Computed values

| Compound | Symmetry | System | Method | Remark | Result |
|---|---|---|---|---|---|
| Bi12SnO20 | I23 | P substituting for O (3-fold site), 1 in 20 | mBJ | - | net spin magnetic moment per cell 1 μB; largest single-site spin moment (m$_{max}$) 0.402 μB |
| P4N3Cl11 | R3 | C substituting for N, 1 in 6 | vdW-DF2 | - | net spin magnetic moment per cell 1.001 μB; largest single-site spin moment (m$_{max}$) 0.350 μB |
| Mg$_2$Zn$_6$S$_7$Se | Pm, #6 | P replacing S (site 1 of 7), on 1 of 14 sublattice sites | r2SCAN | doubtful | net spin magnetic moment per cell 0.333 μB; largest single-site spin moment (m$_{max}$) 0.137 μB |
| monoclinic AlNbO$_4$ | - | Mn replacing Al, on 1 of 6 sublattice sites | r2SCAN | - | net spin magnetic moment per cell 4 μB; largest single-site spin moment (m$_{max}$) 3.389 μB |
| triclinic barium lanthanum ruthenium oxide (Ba2LaRuO6) | P-1, #2 | Cl incorporated on the O sublattice (site 1 of 3), 1/24 substitution | r2SCAN | not the ground state | net spin magnetic moment per cell 11 μB; largest single-site spin moment (m$_{max}$) 1.675 μB |
| CdZnSnSe4 | I-4 | Nb substituting for Sn, 1 in 5 | rev-vdW-DF2 | doubtful: the moment doesn't fit the electron count, so bands are partly filled on this k-mesh | net spin magnetic moment per cell 0.748 μB; largest single-site spin moment (m$_{max}$) 0.465 μB |
| NaAgC$_2$N$_2$ | R$\bar{3}$m, #166 | Hg replacing Ag, on 1 of 4 sublattice sites | LDA | doubtful | net spin magnetic moment per cell 0.000 μB; largest single-site spin moment (m$_{max}$) 0.000 μB |
| Li$_2$BaGeO$_4$ | I$\bar{4}$2m, #121 | Ga replacing Ge, 25% Ga substitution | r2SCAN | - | net spin magnetic moment per cell 1 μB; largest single-site spin moment (m$_{max}$) 0.189 μB |
| Mg2SiO4 | P-3m1 | Pt substituting for Mg (site 2 of 2), 6.25% Pt | PBEsol | - | net spin magnetic moment per cell 2 μB; largest single-site spin moment (m$_{max}$) 1.214 μB |
| cubic spinel CdIn$_2$O$_4$ | - | Zn replacing In, on 1 of 16 sublattice sites | PBEsol | - | net spin magnetic moment per cell 1 μB; largest single-site spin moment (m$_{max}$) 0.109 μB |
| ZrTi$_2$N$_2$O$_3$ | C2/m, #12 | C replacing N (next to 4 Ti), on 1 of 12 sublattice sites | r2SCAN+D3(BJ)-ATM | - | net spin magnetic moment per cell 1 μB; largest single-site spin moment (m$_{max}$) 0.489 μB |
| Y3O4Cl | Cmcm | N substituting for O (site 1 of 3), 1 in 16 | r2SCAN+D3(BJ) | - | net spin magnetic moment per cell 1 μB; largest single-site spin moment (m$_{max}$) 0.729 μB |
| RbKC$_2$ | Pnma, #62 | Ba replacing Rb, on 1 of 8 sublattice sites | r2SCAN | - | net spin magnetic moment per cell 1 μB; largest single-site spin moment (m$_{max}$) 0.139 μB |
| CdAs$_2$ | I4$_1$22, #98 | W replacing Cd, on 1 of 8 sublattice sites | PBEsol+SOC | doubtful: the moment doesn't fit the electron count, so bands are partly filled on this k-mesh | net spin magnetic moment per cell 1.091 μB; largest single-site spin moment (m$_{max}$) 0.682 μB; magnitude of the largest atomic orbital magnetic moment 0.049 μB |
| SrO2 | Cmcm | K substituting for Sr, 1 in 12 | r2SCAN | - | net spin magnetic moment per cell 0.990 μB; largest single-site spin moment (m$_{max}$) 0.184 μB |
| M-YNbO$_4$ | - | Lu replacing Nb, on 1 of 4 sublattice sites | BLYP | - | net spin magnetic moment per cell 2 μB; largest single-site spin moment (m$_{max}$) 0.491 μB |